Simulation summary

crystal	space group	case	functional	remark	result	lab value
AuCu	Pm-3m, No. 221	-1.2% equibiaxial strain in (001)	r2SCAN	-	density 14.82 g/cm³; mean distance to the nearest neighbour 2.668 Å; shortest distance from Au to its first shell of neighbours 2.668 Å; longest distance from Au to its first shell of neighbours 2.668 Å; strain normal to the (001) plane 2.972 %	unstrained AuCu (tetra-auricupride, P4/mmm): density 15.03 g/cm³
Mn2NiMoO6	R3	at 4 GPa	r2SCAN	doubtful	lattice constant a 5.013 Å; lattice constant c 13.95 Å; density 5.917 g/cm³; mean distance to the nearest neighbour 1.952 Å; shortest distance from O to its first shell of neighbours 1.902 Å; longest distance from O to its first shell of neighbours 2.168 Å	-
ScTaCo4Ga2	P-6m2, No. 187	-	N12	-	magnetic moment 0.07 μB/atom	-
Y6CAs2S3	C2/m, No. 12	-	PBEsol	-	theoretical band gap 0.00 eV	-
Se	Pm-3m, No. 221	1.5 GPa	HSE12s	-	density of states within about 0.2 eV of the Fermi level 0.399 states/eV per atom; mean Fermi velocity 19.00 10⁵ m/s	-
Mn8Ru3Pd	P4/mmm	-	r2SCAN	doubtful: it relaxed to a cell whose proportions differ from the given one's by over 8%	density of states within about 0.4 eV of the Fermi level 1.085 states/eV per atom; spin polarisation near the Fermi level -6.20 %; elastic constant C11 -75.70 GPa; elastic constant C12 -181.0 GPa; elastic constant C13 -34.00 GPa; elastic constant C33 56.52 GPa	-
GdOH	R-3m, No. 166	biaxially strained by +3% in the (0001) plane, cell otherwise fixed	mTASK	-	magnetic moment 2.33 μB/atom	-
FeCo5Ga4	P4/mmm, No. 123	+0.8% equibiaxial strain in (100)	PBEsol	-	magnetic moment 0.54 μB/atom	-
CaAgTeF	P4/nmm, No. 129	+1% strain along [001], no Poisson relaxation	HSE06	-	mean distance to the nearest neighbour 2.663 Å; shortest distance from Ca to its first shell of neighbours 2.421 Å; longest distance from Ca to its first shell of neighbours 2.421 Å	-
NaLiTiTeO6	R3, No. 146	-	WC	-	hole mass (harmonic mean over directions) 3.729 m_e	-
Pd3AgCu2Au2	R3m, No. 160	-	HSE06	-	theoretical band gap 0.00 eV	-
ordered MgSe0.125Te0.875	Fmm2, No. 42	+0.75% equibiaxial strain in (100)	PBEsol	-	volume 32.6 Å³/atom	-